Computed values

At the PET-OMAD-S+D3(BJ) (machine-learned potential) level, ordered MgTe₀.₅Se₀.₅ (space group P4/nmm) (4 + 4 superlattice) shows a mean atomic volume of 22.1 Å3/atom. At the r²SCAN+SOC level, ordered Cd₀.₇₅Hg₀.₂₅Pt (space group I4/mmm) shows a mean atomic volume of 17.1 Å3/atom. At the r2SCAN level, Nb2Cu3Ag (space group P-6m2) shows a mean atomic volume of 14.5 Å3/atom. According to r2SCAN, Ca₂Ag₃La (space group P4/mmm) has a mean atomic volume of 26.0 Å3/atom. According to PBEsol, Mg₂LiInS₄ (space group I-42m) has a mean atomic volume of 22.5 Å3/atom. At the r2SCAN level, CsSrInCl₆ (space group P312) shows a mean atomic volume of 37.3 Å3/atom. According to r²SCAN+D3(BJ)-ATM, ordered Mg₀.₄Zn₀.₆Te (space group I4/mmm) has a mean atomic volume of 24.3 Å3/atom. According to r2SCAN, Ba₂YPdO₆ (space group Fm-3m) has a mean atomic volume of 14.5 Å3/atom. According to HSE06, ordered CaGa₀.₅Al₀.₅ (space group Cmcm) has a mean atomic volume of 25.1 Å3/atom. According to PBEsol, ordered GaSb₀.₅P₀.₅ (space group I-42d) has a mean atomic volume of 23.9 Å3/atom. According to r2SCAN, AgAl₄ (space group R-3m) (+1% uniaxial strain along [11-20]) has a mean atomic volume of 16.3 Å3/atom. According to PET-OMat-S (machine-learned potential), AgBi₃S₆ (space group P-1) (+1.6% uniaxial strain along [010]) has a mean atomic volume of 25.4 Å3/atom.